crystal  symmetry  system  method  remark  energy relative to the ordered Imm2 structure [meV per atom]
Ag3Pd5  #12  C2/m chemical order, 54% hetero-pairs  MACE-MPA-0 (machine-learned potential)  -  2.108
Li3Y3Pd2PtSi3  Cm  Cm order  LC-ωPBE  doubtful: it includes the strain energy of another functional's geometry  -0.089
BiInPd4Sb2  #8  Cm ordering  HSE06 hybrid DFT  doubtful: it includes the strain energy of another functional's geometry  -7.679
LiGe2P3  Cm  -  HSE06 hybrid DFT  doubtful: it includes the strain energy of another functional's geometry  76.84
CsBH2F2  P-4m2  Pmm2 order with 67% unlike pairs  HSE06 hybrid DFT  -  4.309
NiPt2Si3Ti3  #9  -  vdW-DF2  doubtful: it includes the strain energy of another functional's geometry  0.169
GeLi2Te3  #8  Cm ordering  PBEsol+D3(BJ)  doubtful: it includes the strain energy of another functional's geometry  -3.599
Cd3S2Te  #9  -  Stillinger-Weber (force field)  -  1.292
CdHg3MgSe5  #20  -  HSE06 hybrid DFT  -  0.597
Pd5Ti2Zr  #123  -  PET-OMAD-S (machine-learned potential)  -  -8.864
Hf2O6PbSr  #51  Pmma chemical order, 33% hetero-pairs  TPSS  doubtful: it includes the strain energy of another functional's geometry  0.067
SnPb2STe2  C2/m  Immm order  RPA@r2SCAN  -  12.64